DFT results

With DFT-r2SCAN, we obtain for Ni2RhSc [No. 123] a magnitude of e²qQ/h at the Ni site of 7.04 MHz, a highest nuclear quadrupole resonance frequency of nickel of 3.53 MHz, an electric field gradient Vzz at Rh of -7.56 ×10²¹ V/m² and a quadrupole asymmetry parameter for rhodium of 0.00.